DFT results

At the r2SCAN with a full core hole level, an O atom (neighbours Ga at 1.83 Å (which has 4 O), Zn at 2.00 Å (4 O), In at 2.11 Å (5 O); 2.72 Å from the defect) at an O vacancy (charge 0; the missing O was bonded to 2 In and 2 Zn; nearest metals Zn at 1.8 Å, In at 1.9 Å, Zn at 2.1 Å, In at 2.4 Å and Ga at 3.4 Å) in amorphous oxide with a metal composition of In:Ga:Zn = 4:2:3 (1 eV line broadening, absolute energy scale set by the measured peak of ZnO) (remark: such values missed their lab check; a learned potential made the glass) shows a photon energy of the 5th of 5 absorption maxima at the oxygen K edge of 547.4 eV.